{"formula": "BiMnCsCl₆", "sg": "P312, no. 149", "xc": "HSE", "largest local magnetic moment (spin contribution) [Bohr magnetons]": 4.636}
{"formula": "Pt₈YLa₃", "sg": "Cm, no. 8", "case": "Cu incorporated on the Pt sublattice (site 1 of 4), substitution level 1/24", "xc": "r²SCAN", "ΔE_sub [eV]": 1.15}